First-principles data

Cr$_{2}$SbTe (space group No. 187), (11$\bar{2}$0) face, 8.0 Å film / DFT (PBEsol) / electronic DOS in a window of about ±0.2 eV centered on the Fermi energy: 0.561 states/eV per atom / spin polarisation near the Fermi level: 26.22 % / highest spin magnetic moment among all atomic sites: 3.248 Bohr magnetons
tungsten aluminum nitride WAlN$_{2}$ (space group No. 156), (11$\bar{2}$0) face, 8.9 Å film / DFT (PBE) / electronic DOS in a window of about ±0.2 eV centered on the Fermi energy: 0.278 states/eV per atom
hafnium zirconium titanium nitride HfZr$_{2}$TiN$_{2}$ (space group No. 38), (0 1 0) face, 11.4 Å film / DFT (PBEsol) / electronic DOS in a window of about ±0.2 eV centered on the Fermi energy: 0.813 states/eV per atom
fluorite-type lutetium dihydride (space group No. 225), (1 1 0) face, 7.1 Å film / revPBE+D3(BJ) / electronic DOS in a window of about ±0.2 eV centered on the Fermi energy: 0.253 states/eV per atom